Computed values

Nb2Se3S, 2D form
functional: rSCAN
WF: 5.81 eV

β-Ga2O3 [C2/m], (100) surface, 12.1 Å film
functional: DFT-PBE
computed band gap: 1.98 eV
experiment: bulk Ga2O3 (β, C2/m): optical gap 4.7 eV (single crystal, (100) face, UV transmission)

TaCo2Ni [R-3m]
functional: DFT-r2SCAN
net magnetic moment μ: 0.24 μB per atom

InAlPSb [P1], Si substituting for Al (site 3 of 3), 1 in 6
functional: DFT-PBEsol
remark: doubtful: it includes the strain energy of another functional's geometry
ΔE_sub: 1.44 eV

YCu [Pm-3m], Ag-on-Cu substitution, 1 in every 16 substituted
functional: DFT-PBEsol
density of states N(E) averaged over approximately E_F ± 0.4 eV: 0.709 states/eV per atom

InGaZnO4 (IGZO) [R3m], neutral Ga-on-In antisite defect, 28-atom cell, μ_i = μ_i(pure element)
functional: PET-OMat-S (machine-learned potential)
energy of formation: -0.14 eV

InAlAsSb [P3m1], Sn-on-As substitution (next to 4 Al), 11.1% Sn substitution
functional: DFT-PBEsol
remark: doubtful: the moment doesn't fit the electron count, so bands are partly filled on this k-mesh
total spin moment per cell: 0.559 μB
largest on-site spin moment: 0.061 μB

Cs2ReCl6 [Fm-3m], Ga substituting for Re, 1 in 4
functional: vdW-DF2
total spin moment per cell: 8 μB
largest on-site spin moment: 1.967 μB

Al8AsPSb6 [Amm2]
functional: DFT-r2SCAN
formation energy per atom: -0.33 eV atom⁻¹

MnGaAlSe4 [R3m]
functional: vdW-DF-C09
net magnetic moment μ: 0.64 μB per atom

hcp sodium(0001) surface, 9.3 Å thick film
functional: DFT-PBEsol
film thickness t from the outermost nuclear positions: 6.155 angstrom

Li3PS4 (lithium thiophosphate) [I-42m], (100) surface, 5.5 Å thick film
functional: r²SCAN+rVV10
CBM depth below vacuum: 2.88 eV

TiVZn6 [P4/mmm]
functional: PET-MAD-S 1.6 (machine-learned potential)
volume: 14.0 A^3/atom

Ge (germanium)
functional: GFN1-xTB (tight binding)
bulk modulus: 69 GPa
experiment: bulk modulus 77.2 GPa

CdSn2Te3(10-10) surface [P-3m1], 11.6 Å thick film
functional: WC
CBM depth below vacuum: 4.35 eV

Zn4Se3O [Amm2]
functional: DFT-PBE
computed band gap: 0.00 eV

Hf3Se5S, 2D form
functional: PET-MAD-S 1.6 (machine-learned potential)
mean 2D Young's modulus: 63.54 N/m

rutile tin dioxide(001) surface, 8.1 Å thick film
functional: PBE+D3(BJ)
computed band gap: 0.19 eV
experiment: bulk SnO2 (tetragonal, P42/mnm): band gap 3.54 eV (300 K)

Ba2SrPbSn4O12 [I4/mmm]
functional: DFT-PBEsol
remark: doubtful: it includes the strain energy of another functional's geometry
formation energy per atom: -2.11 eV atom⁻¹

ScTiBiAlO6 [R3]
functional: SevenNet-0 (machine-learned potential)
elastic tensor component C44: 40.60 GPa
Γ-point frequency of the computational cell's topmost phonon branch: 577.8 cm-1

Al4Te2SeS, 2D form
functional: DFT-r2SCAN
remark: doubtful
VBM depth below vacuum: 5.22 eV

WMoN2(100) surface [Pnnm], 9.9 Å thick film
functional: DFT-PBE
WF: 4.42 eV

RhCo3 [P-6m2]
functional: SevenNet-0 (machine-learned potential)
volume: 11.7 A^3/atom

Sc5InN6 [P-3m1], neutral Sc vacancy (site 3 of 3), cell size N_atoms = 48
functional: DFT-r2SCAN
average displacement of first-nearest-neighbor atoms away from the defect site: 0.125 angstrom
maximum host-atom displacement Δr_max: 0.125 angstrom